Calculations on Pb diffusion along the coincidence-site-lattice interface between Rh(111) and Al-terminated α-Al$_{2}$O$_{3}$(0001) (3:1 surface unit cells, twist angle 30°, in-plane strain in Al$_{2}$O$_{3}$ of -2.2% and -2.2%) with RPBE (remark: the same calculation in r2SCAN missed its lab check; an idealized interface; the cell's two interfaces act on each other across the thin layer) yield a segregation energy, E$_{seg}$, with respect to the most stable bulk site in Rh (negative for attraction) of -1.24 eV.
Calculations on tantalum diffusion along the (001) Σ5 twist boundary in fcc Rh with RPBE (remark: the same calculation in r2SCAN missed its lab check) yield a segregation energy, E$_{seg}$, with respect to the most stable bulk site in Rh (negative for attraction) of -0.17 eV.
With DFT (PBEsol), we obtain for Re diffusion along the coincidence interface of Rh(111) with Ti-terminated TiN(111) (matched at 16:13 surface cells, rotated by 13.9°, TiN strained by -0.4% and -0.4%) (remark: the same calculation in r2SCAN missed its lab check; an idealized interface; metastable, as the host can rebuild around the defect; not relaxed in its magnetic state) a segregation energy, E$_{seg}$, with respect to the most stable bulk site in Rh (negative for attraction) of 0.18 eV.